Calculated properties

At the PBEsol on HSE06 geometries level, Ge on Al's site next to Sc on Al's site in wurtzite AlN (space group P63mc) (charge 0, spin 1/2, about C1 symmetry, nucleus: N with 2 Al at 1.84 to 1.86 Å, 1 Ge at 1.89 Å and 1 Sc at 2.08 Å, 1.89 Å from the atom with the most spin) (remark: this charge is never the stable one) shows an isotropic hyperfine parameter A_iso of ¹⁴N of 35.4 MHz, a ¹⁴N anisotropic hyperfine constant b (A∥ = a + 2b) of 4.67 MHz and a site spin magnetisation (Voronoi-cell integration) of 0.102 electrons. At the DD-PBE0 on HSE06 geometries level, the (In(Ga)–F(i)) defect complex in wurtzite gallium nitride (space group P6_3mc) (charge 0, spin 1/2, about C1 symmetry, nucleus: N with 4 Ga at 1.93 to 1.95 Å, 2.77 Å from the atom with the most spin) (remark: this charge is never the stable one) shows an isotropic hyperfine parameter A_iso of ¹⁴N of 8.61 MHz, a ¹⁴N anisotropic hyperfine constant b (A∥ = a + 2b) of 2.73 MHz, a ¹⁴N NQCC of -0.34 MHz and a site spin magnetisation (Voronoi-cell integration) of 0.049 electrons. According to PBEsol on HSE06 geometries, the (C(B)–C(B)) defect complex in hexagonal boron nitride (at the measured lattice, charge +1, spin 1/2, about C2v symmetry, nucleus: N with 1 C at 1.39 Å and 2 B at 1.46 to 1.47 Å, 1.39 Å from the atom with the most spin, mean of 2 alike) has an isotropic hyperfine parameter A_iso of ¹⁴N of -1.58 MHz, a ¹⁴N anisotropic hyperfine constant b (A∥ = a + 2b) of 3.23 MHz, a ¹⁴N NQCC of 2.28 MHz and a site spin magnetisation (Voronoi-cell integration) of 0.058 electrons. According to r²SCAN on HSE06 geometries, Ag(Si) in beta-silicon nitride (space group P6_3/m) (charge +1, spin 2, about Cs symmetry, nucleus: N with 2 Si at 1.76 Å and 1 Ag at 2.03 Å, with the most spin) (remark: the ground state is unsure; in a test radical the isotropic part was over 25% off the all-electron value) has an isotropic hyperfine parameter A_iso of ¹⁴N of 19.8 MHz and a ¹⁴N anisotropic hyperfine constant b (A∥ = a + 2b) of 5.81 MHz.